DFT results

According to rev-vdW-DF2, GeBi3SbS7 (space group P3m1) (-1% biaxial strain in the (0001) plane) has a lattice strain perpendicular to the (0001) planes of 1.012 %. According to PBEsol, VTiBa2S6 (space group #164) (+1.5% biaxial strain in the (0001) plane) has a lattice strain perpendicular to the (0001) planes of -0.497 %.